DFT results

The (010) surface of PtGe2 (Pnnm) (6.2 Å film) was studied in revPBE (remark: doubtful: it includes the strain energy of another functional's geometry), where its γ_surf equals 1.0 J/m^2.
The (100) surface of Pd2GeSi (Pmn21) (3.5 Å film) was studied in revPBE (remark: doubtful: it includes the strain energy of another functional's geometry), where its γ_surf equals 1.0 J/m^2.